Computed values

* monoclinic NaLi<sub>3</sub>Ge<sub>8</sub>N<sub>12</sub> [Cm, monoclinic]: DFT (PBEsol) mixing energy relative to LiGe<sub>2</sub>N<sub>3</sub> and NaGe<sub>2</sub>N<sub>3</sub> in the Cmc21 structure 10.84 meV per atom
* monoclinic NbW<sub>2</sub>S<sub>4</sub>Se<sub>2</sub> [Cm, monoclinic]: PBE+D3(BJ) DOS within ~0.2 eV of E<sub>F</sub> 0.344 states/eV per atom
* NbCr2Ga [Ama2]: DFT (PBEsol) (remark: doubtful) mixing energy relative to Cr<sub>3</sub>Ga and Nb<sub>3</sub>Ga in the Pm-3n structure 75.06 meV per atom
* Ru2CoNiAl2 [P2/m]: DFT (LDA) net spin moment 0.00 Bohr magnetons per atom